First-principles data

According to rev-vdW-DF2, ZrSnS2Te2 (P-3m1) has an E_f of -0.83 eV/atom.
At the PET-OMat-S (machine-learned potential) level, orthorhombic TaNb5Co4Ni2 (Imm2, orthorhombic) shows an E_f of -0.12 eV/atom.
According to PBEsol, YCrRh6 (P4/mmm) has an E_f of -0.28 eV/atom.
At the HSE06 level, monoclinic Eu2CN2Cl2 (C2/m, monoclinic) (remark: doubtful: it includes the strain energy of another functional's geometry) shows an E_f of -1.64 eV/atom.
According to r²SCAN, tetragonal Ag8Cd (I4/mmm, tetragonal) has an E_f of -0.02 eV/atom.
At the PBEsol level, Fe7Al (I4/mmm) shows an E_f of -0.09 eV/atom.
According to HSE06, RuCoPtAl (F-43m) (remark: doubtful: it includes the strain energy of another functional's geometry) has an E_f of -0.32 eV/atom.
At the PET-OMat-S (machine-learned potential) level, Sn2Cd3Se2Te3 (R-3m) shows an E_f of -0.35 eV/atom.
At the optB88-vdW level, BeCd3S2Te2 (R3m) shows an E_f of -0.56 eV/atom.
According to LDA, PdRuSi2 (P4mm) has an E_f of -0.54 eV/atom.
At the r2SCAN+rVV10 level, orthorhombic PtCuAl (Imma, orthorhombic) (remark: doubtful: it includes the strain energy of another functional's geometry) shows an E_f of -0.47 eV/atom.
At the SevenNet-l3i5 (machine-learned potential) level, tetragonal RbCu4Bi3 (P4/mmm, tetragonal) shows an E_f of 0.06 eV/atom.